Simulation summary

Crystal & Case & Theory & Remark & Result \\
\hline
amorphous Al₂O₃ sandwiched between Mo(110) electrodes, with extra oxygen at an areal density of 6.2 atoms/nm² & IF2 & r²SCAN & one small model of the interface & interfacial Mo–O bond density between electrode and oxide 24.9 per nm²; mean length of Mo-O bonds joining the electrode to the oxide 2.15 Å \\
a stack of amorphous SiO2 between Mo(110) electrodes with 1.8 more O per nm² & interface 2 & r²SCAN & one small model of the interface & interfacial Mo–O bond density between electrode and oxide 16.0 per nm²; mean length of Mo-O bonds joining the electrode to the oxide 2.23 Å; interfacial Mo–Si bond density between electrode and oxide 3.6 per nm²; mean length of Mo-Si bonds joining the electrode to the oxide 2.73 Å \\